First-principles data

r²SCAN+rVV10 gives Hf-Al-La-Si-O glass (cation ratio Hf:Al:La:Si = 46:44:5:5) (remark: a learned potential made the glass) a density of 6.616 g/cm³, a Young's modulus of 146 GPa, a mean cationic coordination number ⟨CN⟩ of 5.52, a bond length averaged over all bonds of 2.007 Å and a formation energy per atom of -3.49 eV atom⁻¹.
r²SCAN+rVV10 predicts that Si-doped In2O3 glass (7 cation % Si) (remark: a learned potential made the glass) has a density of 6.576 g/cm³, a Young's modulus of 109 GPa, a mean cationic coordination number ⟨CN⟩ of 5.52, a bond length averaged over all bonds of 2.132 Å and a formation energy per atom of -1.88 eV atom⁻¹.
r²SCAN with HSE06's shift predicts that amorphous Zr79Hf21 oxide (remark: a learned potential made the glass) has a computed optical band gap E_g from the Tauc plot of 5.06 eV and a refractive index n at λ = 633 nm of 2.178.
r²SCAN+rVV10 gives Ge-Ti-Nb-Te-O glass (cation ratio Ge:Ti:Nb:Te = 36:22:6:36) (remark: a learned potential made the glass) a density of 4.699 g/cm³, a Young's modulus of 62.8 GPa, a mean cationic coordination number ⟨CN⟩ of 4.51, a bond length averaged over all bonds of 1.877 Å and a formation energy per atom of -1.91 eV atom⁻¹.
r²SCAN+rVV10 gives ITO glass (In:Sn = 88:12) (remark: a learned potential made the glass) a density of 6.798 g/cm³, a Young's modulus of 108 GPa, a mean cationic coordination number ⟨CN⟩ of 5.66, a bond length averaged over all bonds of 2.148 Å and a formation energy per atom of -1.78 eV atom⁻¹.
r²SCAN with HSE06's shift predicts that Zr23.6Hf13.3O41.6N21.5 glass (remark: a learned potential made the glass) has a computed optical band gap E_g from the Tauc plot of 3.41 eV and a refractive index n at λ = 633 nm of 2.438.
r²SCAN gives amorphous Zn46In39Zr15 oxide (remark: a learned potential made the glass) a static relative permittivity ε_r of 16.7.
r²SCAN with HSE06's shift predicts that germanium-selenium-sulfur glass (42 at.% Ge, 18 at.% Se and 40 at.% S) (remark: a learned potential made the glass; this method failed a lab check: Tauc gap, between like materials) has a computed optical band gap E_g from the Tauc plot of 1.51 eV.
r²SCAN+rVV10 predicts that amorphous Zr81Hf14Si5 oxynitride with 20% N (remark: a learned potential made the glass) has a density of 6.048 g/cm³, a Young's modulus of 148 GPa, a mean cationic coordination number ⟨CN⟩ of 6.21, a bond length averaged over all bonds of 2.130 Å and a formation energy per atom of -3.21 eV atom⁻¹.
r²SCAN+rVV10 gives germanium-antimony-selenium glass (44 at.% Ge, 20 at.% Sb and 36 at.% Se) (remark: a learned potential made the glass) a density of 5.127 g/cm³, a Young's modulus of 36.0 GPa, a mean coordination number (MCN) of 3.11, a bond length averaged over all bonds of 2.544 Å and a formation energy per atom of -0.0425 eV atom⁻¹.
r²SCAN predicts that amorphous In57Ga38Si5 oxide (remark: a learned potential made the glass) has a static relative permittivity ε_r of 14.5.
r²SCAN with HSE06's shift gives Zn-W-In-O glass (cation ratio Zn:W:In = 75:14:11) (remark: a learned potential made the glass) a refractive index n at λ = 633 nm of 2.052.
r²SCAN predicts that Zr-Si-Y-O glass (cation ratio Zr:Si:Y = 63:29:8) (remark: a learned potential made the glass) has a static relative permittivity ε_r of 14.6.
r²SCAN with HSE06's shift gives amorphous Al60Zr20Pb13Ta7 oxide (remark: a learned potential made the glass) a computed optical band gap E_g from the Tauc plot of 4.59 eV and a refractive index n at λ = 633 nm of 1.915.
r²SCAN with HSE06's shift predicts that germanium-antimony-selenium-sulfur glass (26 at.% Ge, 12 at.% Sb, 43 at.% Se and 19 at.% S) (remark: a learned potential made the glass) has a refractive index n at λ = 1550 nm of 2.711.
r²SCAN+rVV10 predicts that amorphous Si55La40B5 oxynitride with 42% N (remark: a learned potential made the glass) has a density of 4.578 g/cm³, a Young's modulus of 105 GPa, a mean cationic coordination number ⟨CN⟩ of 5.25, a bond length averaged over all bonds of 2.168 Å and a formation energy per atom of -2.48 eV atom⁻¹.